First-principles data

With r2SCAN meta-GGA, we obtain for interstitial Na in SiO2 in I-42d an excess volume of the cell with one added Na atom over the pristine cell of 7.8 Å3 and a change in total magnetic moment of the cell on adding one Na atom of 0.00 μB.

With r2SCAN meta-GGA, we obtain for Zr8C4N3 in C2/m an elongation of the equilibrium morphology of 1, an equilibrium crystal shape (ECS) flatness of 1, a Wulff-averaged surface energy of 1.72 J m⁻², an E_f of a 5 nm nanoparticle of -1.168 eV atom⁻¹ and a sphericity (Wulff construction) of 0.81.